{"formula": "AgBaO2", "sg": "No. 65", "xc": "PBEsol", "DOS within ~0.4 eV of EF [states/eV per atom]": 0.222, "frequency of the highest optical mode at Γ in the computed cell [cm-1]": 490.4}
{"formula": "Ni6Ru3WMo2", "sg": "No. 12", "case": "-3.6% equibiaxial strain in (001)", "xc": "rev-vdW-DF2", "DOS within ~0.4 eV of EF [states/eV per atom]": 0.864}
{"formula": "Al6Cu2RhPt3", "sg": "No. 107", "xc": "r2SCAN", "DOS within ~0.4 eV of EF [states/eV per atom]": 0.326}
{"formula": "ordered ZrPtSe3.5Te0.5", "sg": "No. 156", "case": "ε = +1.5% along [1-100], all other strain components zero", "xc": "rVV10", "DOS within ~0.4 eV of EF [states/eV per atom]": 0.312, "elastic strain energy [meV atom⁻¹]": 2.034, "uniaxial normal stress (compression negative) [GPa]": 1.730}
{"formula": "CdPb3S4", "sg": "Pm-3m", "xc": "r2SCAN", "DOS within ~0.4 eV of EF [states/eV per atom]": 0.087, "frequency of the highest optical mode at Γ in the computed cell [cm-1]": 136.9}
{"formula": "Zr2Ge", "sg": "No. 140", "xc": "TM", "DOS within ~0.4 eV of EF [states/eV per atom]": 0.550}
{"formula": "tantalum diselenide", "sg": "No. 166", "xc": "r²SCAN+D3(BJ)", "DOS within ~0.4 eV of EF [states/eV per atom]": 0.466}
{"formula": "Zn3Pd3Mg5Y", "sg": "No. 44", "xc": "PBEsol", "DOS within ~0.4 eV of EF [states/eV per atom]": 0.393}
{"formula": "PdFe2Pt", "sg": "No. 123", "xc": "PBEsol", "DOS within ~0.4 eV of EF [states/eV per atom]": 0.753, "spin polarization near the Fermi level [%]": -40.96, "frequency of the highest optical mode at Γ in the computed cell [cm-1]": 264.2, "max. atomic spin moment ms [μ_B]": 2.907}
{"formula": "PdPt2B", "sg": "No. 74", "xc": "HSE12s", "DOS within ~0.4 eV of EF [states/eV per atom]": 0.336}
{"formula": "Nb3CON", "sg": "No. 44", "xc": "LDA", "DOS within ~0.4 eV of EF [states/eV per atom]": 0.202}
{"formula": "Sc3Ni6ZnIn2", "sg": "Immm", "xc": "r2SCAN", "remark": "doubtful: the average over energy may be far from the value at the Fermi level itself, and can even change the other way", "DOS within ~0.4 eV of EF [states/eV per atom]": 0.650}